- NbSrO3 (Pnma, orthorhombic), 300 K: r2SCAN (remark: metallic, and in good metals electrons carry most of the heat; the lattice part leaves out scattering by electrons, so may be too high) electronic thermal conductivity LσT at 300 K (Wiedemann–Franz) 67 W/(m·K), κL 4.7 W/(m·K), κL (isotopically pure) 4.7 W/(m·K), lattice thermal conductivity at a grain size of 100 nm 4.0 W/(m·K), phonon thermal diffusivity 1.8 mm²/s, isochoric heat capacity Cv 2.56 MJ/(m³ K), mode-heat-capacity-weighted average anharmonic linewidth as a percentage of frequency 2.3
- L12 Pd3V, 300 K: r2SCAN (remark: metallic, and in good metals electrons carry most of the heat; the lattice part leaves out scattering by electrons, so may be too high) electronic thermal conductivity at 300 K from the Wiedemann–Franz law (PBEsol) 22 W/(m·K), κL 5.4 W/(m·K), κL (isotopically pure) 5.5 W/(m·K), lattice thermal conductivity at a grain size of 100 nm 4.5 W/(m·K), phonon thermal diffusivity 2.0 mm²/s, isochoric heat capacity Cv 2.72 MJ/(m³ K), mode-heat-capacity-weighted average anharmonic linewidth as a percentage of frequency 1.7
- A7 elemental phosphorus, 300 K: r2SCAN+rVV10 (remark: metallic, and in good metals electrons carry most of the heat; the lattice part leaves out scattering by electrons, so may be too high) electronic part of the thermal conductivity (WF law, r2SCAN, 300 K) 19 W/(m·K), κL 25 W/(m·K), κL (isotopically pure) 25 W/(m·K), lattice thermal conductivity at a grain size of 100 nm 19 W/(m·K), phonon thermal diffusivity 11 mm²/s, isochoric heat capacity Cv 2.28 MJ/(m³ K), mode-heat-capacity-weighted average anharmonic linewidth as a percentage of frequency 0.77 [measured: P (P4): thermal conductivity = 0.235 W/(m K) (300 K)]
- molybdenum hemicarbide (P-31m, trigonal), 300 K: r2SCAN (remark: metallic, and in good metals electrons carry most of the heat; the lattice part leaves out scattering by electrons, so may be too high) electronic thermal conductivity LσT at 300 K (Wiedemann–Franz) 15 W/(m·K), a-axis lattice thermal conductivity 18 W/(m·K), b-axis lattice thermal conductivity 18 W/(m·K), phonon thermal conductivity parallel to c 15 W/(m·K) [measured: Mo2C (hexagonal, P63/mmc): thermal conductivity = 31.8 W/(m K)]
- monoclinic Pt3Si, 300 K: r2SCAN (remark: metallic, and in good metals electrons carry most of the heat; the lattice part leaves out scattering by electrons, so may be too high) electronic thermal conductivity LσT at 300 K (Wiedemann–Franz) 26 W/(m·K), κL 2.5 W/(m·K), κL (isotopically pure) 2.6 W/(m·K), lattice thermal conductivity at a grain size of 100 nm 2.1 W/(m·K), phonon thermal diffusivity 0.98 mm²/s, isochoric heat capacity Cv 2.61 MJ/(m³ K), mode-heat-capacity-weighted average anharmonic linewidth as a percentage of frequency 2.5
- NiAs-type scandium monotelluride (P6_3/mmc, hexagonal), 300 K: r2SCAN+rVV10 (remark: metallic, and in good metals electrons carry most of the heat; the lattice part leaves out scattering by electrons, so may be too high) electronic part of the thermal conductivity (WF law, r2SCAN, 300 K) 17 W/(m·K), a-axis lattice thermal conductivity 8.3 W/(m·K), b-axis lattice thermal conductivity 8.3 W/(m·K), phonon thermal conductivity parallel to c 16 W/(m·K)
- Hf2Te (C2/m, monoclinic), 300 K: r2SCAN (remark: metallic, and in good metals electrons carry most of the heat; the lattice part leaves out scattering by electrons, so may be too high) electronic thermal conductivity LσT at 300 K (Wiedemann–Franz) 6.3 W/(m·K), lattice thermal conductivity along the a axis within a single 100 nm grain 1.7 W/(m·K), lattice thermal conductivity κL of an individual 100 nm crystallite along the b axis 2.9 W/(m·K), c-axis lattice thermal conductivity of a single 100 nm grain 2.0 W/(m·K)
- Sn4Ni3 (C2/m, monoclinic), 300 K: r2SCAN (remark: metallic, and in good metals electrons carry most of the heat; the lattice part leaves out scattering by electrons, so may be too high) electronic thermal conductivity LσT at 300 K (Wiedemann–Franz) 56 W/(m·K), κL 3.9 W/(m·K), κL (isotopically pure) 4.0 W/(m·K), lattice thermal conductivity at a grain size of 100 nm 2.8 W/(m·K), phonon thermal diffusivity 1.8 mm²/s, isochoric heat capacity Cv 2.24 MJ/(m³ K), mode-heat-capacity-weighted average anharmonic linewidth as a percentage of frequency 1.7 [measured: thermal conductivity = 19.6 W/(m K) (293 K)]
- B13C2 (R-3m, rhombohedral), 300 K: r2SCAN (remark: metallic, and in good metals electrons carry most of the heat; the lattice part leaves out scattering by electrons, so may be too high) electronic thermal conductivity LσT at 300 K (Wiedemann–Franz) 16 W/(m·K), κL 100 W/(m·K), κL (isotopically pure) 120 W/(m·K), lattice thermal conductivity at a grain size of 100 nm 35 W/(m·K), phonon thermal diffusivity 40 mm²/s, isochoric heat capacity Cv 2.53 MJ/(m³ K), mode-heat-capacity-weighted average anharmonic linewidth as a percentage of frequency 0.20
- Ti3P-type Nb3Si, 300 K: r2SCAN (remark: metallic, and in good metals electrons carry most of the heat; the lattice part leaves out scattering by electrons, so may be too high) electronic thermal conductivity at 300 K from the Wiedemann–Franz law (PBEsol) 6.6 W/(m·K), κL 10 W/(m·K), κL (isotopically pure) 10 W/(m·K), lattice thermal conductivity at a grain size of 100 nm 5.8 W/(m·K), phonon thermal diffusivity 4.8 mm²/s, isochoric heat capacity Cv 2.19 MJ/(m³ K), mode-heat-capacity-weighted average anharmonic linewidth as a percentage of frequency 0.48
- MoPt2-type Pt2V, 300 K: r2SCAN (remark: metallic, and in good metals electrons carry most of the heat; the lattice part leaves out scattering by electrons, so may be too high) electronic thermal conductivity at 300 K from the Wiedemann–Franz law (PBEsol) 55 W/(m·K), a-axis lattice thermal conductivity 14 W/(m·K), b-axis lattice thermal conductivity 7.5 W/(m·K), phonon thermal conductivity parallel to c 6.1 W/(m·K)
- δ′-niobium(III) nitride, 300 K: r2SCAN (remark: metallic, and in good metals electrons carry most of the heat; the lattice part leaves out scattering by electrons, so may be too high) electronic thermal conductivity LσT at 300 K (Wiedemann–Franz) 41 W/(m·K), a-axis lattice thermal conductivity 160 W/(m·K), b-axis lattice thermal conductivity 160 W/(m·K), phonon thermal conductivity parallel to c 130 W/(m·K) [measured: NbN (cubic, Fm-3m): thermal conductivity = 4.3 W/(m K); NbN (phase not stated): thermal conductivity = 4.2 W/(m K) (approximate value)]